Calculated properties

PBEsol predicts that wurtzite InSb (uniaxial strain ε = -0.75% along [0001]) has a wavenumber of the lowest-lying optical phonon at the Brillouin zone centre (negative if imaginary) of 27.00 cm⁻¹.
HSE06 predicts that Ta3MoGa2C2 (#156) has a volume per atom of 14 A^3/atom.
LDA gives InAl2NAs2 (#8) a density of states within about 0.2 eV of the Fermi energy of 0.080 states/eV per atom.
LDA predicts that LaYInZn (#216) has a density of states within about 0.2 eV of the Fermi energy of 0.949 states/eV per atom and an avg. Fermi velocity v_F of 2.537 10⁵ m/s.
PBEsol predicts that ordered W0.5Mo0.5Rh (#123) has a density of states within about 0.2 eV of the Fermi energy of 0.477 states/eV per atom, an avg. Fermi velocity v_F of 7.157 10⁵ m/s, a G_Hill of 167.9 GPa, a Hill-averaged Young's modulus of 426.4 GPa, an elastic stiffness constant C11 of 624.2 GPa and an elastic stiffness constant C12 of 98.92 GPa.
r2SCAN+D3(BJ)-ATM predicts that Sr2RuH6 (Fm-3m) has a wavenumber of the lowest-lying optical phonon at the Brillouin zone centre (negative if imaginary) of 138.6 cm⁻¹, an average electronic part of the relative permittivity of 4.027, a n_avg (long-wavelength limit, mean over directions) of 2.007 and a birefringence n_∥ − n_⊥ relative to the optic axis of 0.000.
PET-OMat-S (machine-learned potential) gives CsNa2LaCl6 (#146) an E_f of -2.3 eV/atom.
PBEsol predicts that InAu2Sb (Pm) (-0.75% uniaxial strain along [010]) (remark: without LO-TO splitting) has an ω_max(Γ) of 142 cm⁻¹.
HISS predicts that Sc2GaSi2 (#127) has a theoretical energy gap of 0.0 eV.
HSEsol gives Ta2CrIr (#123) (at 16 GPa) a theoretical energy gap of 0.0 eV.
r2SCAN predicts that RbInS2 (#166) has an electron band mass of 0.23 m_0.
PBEsol predicts that WMoPtNi (#47) has a Hill-averaged Poisson ratio of 0.304, a longitudinal wave speed c_L in a polycrystal of 5.428 km/s, an aggregate shear-wave velocity V_S of 2.880 km/s and a θ_D from the mean sound velocity of 397.8 K.
r2SCAN gives NaAgZnSiTe4 (I-4) a volume per atom of 31 A^3/atom.
HSE06+BSE gives HP1-SiS2 (uniaxial strain ε = +2.4% along [010]) an E_b (lowest direct exciton) of 0.762 eV, an optical gap (lowest bright exciton) of 4.021 eV and a 589 nm refractive index with excitonic contributions included of 2.315.
DD-PBE0 gives RbO4Cl (#121) (using the KO4Cl cell parameters) a theoretical min. direct gap of 11.08 eV.
PBEsol predicts that ScZnPO (#166) has a volume per atom of 14 A^3/atom.